DFT results

crystal & system & functional & remark & result \\
\hline
180-degree domain wall lying in (100) in ferroelectric Pca21 HfO$_{2}$ & no reversal of the tetragonal pattern, no shift of the polar layers, a strained +1.5% and b strained 0% in the plane normal to the polar axis & HSE06 on r2SCAN+rVV10 geometries & not checked against measurements & wall energy 211.1 mJ/m²; barrier for the whole wall to move one step (with oxygen staying in its cation tetrahedron) 126.7 mJ/m² \\
180° domain wall on the (31-40) plane in wurtzite ZnO & IDB* wall with one kink per 3.5 unit cells, moving by kink propagation, -3% biaxial strain in the basal plane & DFT (PBEsol) & not checked against measurements & wall energy 215.4 mJ/m²; barrier for the whole wall to move one step 94.4 mJ/m²; change in polarization across the wall 197.4 μC/cm² \\
the 180° domain wall on (010) in polar orthorhombic (Pca21) ZrO2 & with the tetragonal pattern reversed and the polar layers in register, which is locally Pbca, strained across the polar axis by +3% along a and 0% along b & r2SCAN+rVV10 & not checked against measurements & wall energy 18.7 mJ/m²; barrier for the whole wall to move one step (with oxygen staying in its cation tetrahedron) 626.3 mJ/m²; field that removes the barrier for the whole wall to move at 0 K (with oxygen staying in its cation tetrahedron) 35 MV/cm; change in polarization across the wall (with oxygen staying in its cation tetrahedron) 93.2 μC/cm²; expansion across the wall -6 pm \\
180-degree domain wall lying in (010) in ferroelectric Pca21 Hf$_{0.5}$Zr$_{0.5}$O$_{2}$ & with the tetragonal pattern reversed and the polar layers in register, which is locally Pbca, cations ordered in planes that alternate along c, at +1% biaxial strain across the polar axis & r2SCAN+rVV10 & not checked against measurements & wall energy -9 mJ/m²; barrier for the whole wall to move one step (with oxygen crossing the cation plane) 221.1 mJ/m²; field that removes the barrier for the whole wall to move at 0 K (with oxygen crossing the cation plane) 14 MV/cm; change in polarization across the wall (with oxygen crossing the cation plane) 136.8 μC/cm²; expansion across the wall -3 pm \\